Calculated properties

Formula  Space group  System  Method  Remark  Result
ordered Ge0.25Si0.75  No. 115  substitutional Pt impurity at the Si site (PtSi), ordered alloy, 4-fold Si-coordinated 1c site, mean host bond length 2.36 Å  r2SCAN with HSE06 band edges  a charge may not be stable; this method missed its lab check  most positive stable charge 2 e
Si2Cl6 adsorbed on amorphous SiO2 functionalized with Si-CH3 groups at 4.1 per nm²  -  adsorbed as the whole molecule, 0.69 per square nanometre  rev-vdW-DF2//r2SCAN+rVV10  not checked against measurements; one small patch, and a learned potential made the glass  electronic adsorption energy ΔE_ads, exothermic negative -0.48 eV
yttrium tungsten carbide YWC2  No. 62  relaxed using the r2SCAN functional, b the shortest axis and c the longest  PBEsol  -  Sharvin conductance per unit area through the (111) plane 0.372 ×10¹⁵ S/m²
gas-phase reaction [SrH2]2 → 2 SrH2  -  -  a collision-limit estimate on ωB97M(2)//PBE0-D3(BJ)  not checked against measurements  common logarithm of an upper bound on the high-pressure-limit rate constant in s⁻¹ at 200 °C -9.0; common logarithm of an upper bound on the high-pressure-limit rate constant in s⁻¹ at 300 °C -4.4; common logarithm of an upper bound on the high-pressure-limit rate constant in s⁻¹ at 400 °C -1.2
Zn-substituted SrTiO3 perovskite (1 Zn replacing Ti, 1 O vacancy, 4-f.u. cell)  -  most favorable arrangement found, cell and ions relaxed, space group Cm (No. 8), referred to pseudo-cubic axes a ≤ b ≤ c  LDA  not checked against measurements  lattice parameter along the a axis 3.850 Å; unit cell parameter b 3.881 Å; cell length c 3.894 Å; V per formula unit 58.18 Å3; mean bridging-anion bond angle between neighbouring octahedra 166.7 °; greatest deviation of any interaxial angle from 90° 0.6 °
gaseous trimethoxo(pentamethylcyclopentadienyl)titanium (Ti(C5Me5)(OMe)3)  -  O atom (bonded to C and Ti; one of 3 alike), in the isolated-molecule limit  HSE06 ΔSCF on r2SCAN+rVV10 geometries  -  O 1s BE (vs. E_vac, one-point calibration to experiment) 536.16 eV; oxygen 1s core-electron binding energy shift (ΔCEBE) from O bonded to 2 H in gaseous H2O -3.74 eV
gaseous Mo(CO)5(PMe3)  -  name: pentacarbonyl(trimethylphosphine)molybdenum  binary-encounter-Bethe (BEB) theory on Hartree-Fock orbitals with an ωB97M-V threshold  not checked against measurements; Hartree-Fock's electronic state may differ from DFT's  peak electron-impact total ionization cross section (TICS) 29.8 Å²; position of the maximum in the electron ionisation cross-section 82 eV
lutetium rhodium boride LuRh3B2  No. 191  r²SCAN geometry  r2SCAN  -  a-axis ρ₀λ figure of merit in the constant-mean-free-path approximation 31.3 ×10⁻¹⁶ Ω m²; ρλ along the c axis at constant λ 5.72 ×10⁻¹⁶ Ω m²; ρλ product (constant mean free path, from the direction-averaged conductivity) 12.6 ×10⁻¹⁶ Ω m²